Simulation summary

With r²SCAN on HSE06 geometries, we obtain for the N_{O}–Al_{Hf} complex in HfZrO4 (hafnium zirconate) (Pc, No. 7) (polar orthorhombic phase, Hf and Zr in alternate (001) planes, charge -1, spin 1/2, on the O site with 2 Hf and 1 Zr at a mean 2.11 Å, about C1 symmetry, nucleus: O with 2 Hf at 2.02 to 2.16 Å and 1 Zr at 2.16 Å, 2.69 Å from the atom with the most spin) (remark: this charge is never the stable one; in a test radical the isotropic part was over 25% off the all-electron value) an isotropic ¹⁷O hyperfine coupling a of -17.8 MHz and an axial ¹⁷O hyperfine coupling b (A∥ = a + 2b) of -8.09 MHz. Calculations on the Zr_{Hf}–Y_{Hf} complex in monoclinic hafnium dioxide (charge 0, spin 1/2, about C1 symmetry, nucleus: O with 1 Zr at 1.99 Å, 1 Hf at 2.10 Å and 1 Y at 2.16 Å, 2.9 Å from the atom with the most spin) with r²SCAN on HSE06 geometries (remark: in a test radical the isotropic part was over 25% off the all-electron value) yield an isotropic ¹⁷O hyperfine coupling a of -6.91 MHz and an axial ¹⁷O hyperfine coupling b (A∥ = a + 2b) of -6.35 MHz. Calculations on a Sc_{Al} center in α-aluminium oxide (R-3c, No. 167) (charge +1, spin 1/2, about C1 symmetry, nucleus: O with 4 Al at 1.89 to 2.07 Å, 2.39 Å from the atom with the most spin) with HSE06 yield an isotropic ¹⁷O hyperfine coupling a of -32.9 MHz, an axial ¹⁷O hyperfine coupling b (A∥ = a + 2b) of -44.9 MHz, a quadrupole coupling eQVzz/h of ¹⁷O of -2.95 MHz, a field-gradient asymmetry η of 0.44, a net spin on the atom (in its Voronoi cell) of 0.266 electrons and a net s spin on the atom (in its PAW sphere) of 0.006 electrons. Calculations on Fe on Zr's site in monoclinic ZrO2 (P21/c) (charge -2, spin 2, about C1 symmetry, nucleus: O with 3 Zr at 2.09 to 2.21 Å and 1 Fe at 2.29 Å, 2.29 Å from the atom with the most spin) with DD-PBE0 on HSE06 geometries yield an isotropic ¹⁷O hyperfine coupling a of -6.79 MHz, an axial ¹⁷O hyperfine coupling b (A∥ = a + 2b) of -1.70 MHz, a quadrupole coupling eQVzz/h of ¹⁷O of 0.46 MHz and a net spin on the atom (in its Voronoi cell) of 0.029 electrons. With HSE06, we obtain for a Ru_{Sn} center in rutile tin(IV) oxide (P42/mnm, No. 136) (charge 0, spin 1, about D2h symmetry, nucleus: O with 1 Ru at 2.01 Å and 2 Sn at 2.07 Å, 2.01 Å from the atom with the most spin, mean of 4 alike) an isotropic ¹⁷O hyperfine coupling a of -2.21 MHz, an axial ¹⁷O hyperfine coupling b (A∥ = a + 2b) of -5.81 MHz, a quadrupole coupling eQVzz/h of ¹⁷O of 6.11 MHz, a field-gradient asymmetry η of 0.24, a net spin on the atom (in its Voronoi cell) of 0.058 electrons and a net s spin on the atom (in its PAW sphere) of 0.001 electrons. Calculations on Be on Ga's site next to In on Ga's site in beta-Ga2O3 (C2/m) (charge +1, spin 1, on the Ga site with 4 O at a mean 1.84 Å and the Ga site with 6 O at a mean 2.00 Å, about C1 symmetry, nucleus: O with 1 Be at 1.76 Å, 1 Ga at 2.16 Å and 1 In at 2.26 Å, with the most spin) with DD-PBE0 on HSE06 geometries yield an isotropic ¹⁷O hyperfine coupling a of -28.9 MHz, an axial ¹⁷O hyperfine coupling b (A∥ = a + 2b) of -65.5 MHz, a quadrupole coupling eQVzz/h of ¹⁷O of -14.2 MHz and a net spin on the atom (in its Voronoi cell) of 0.923 electrons.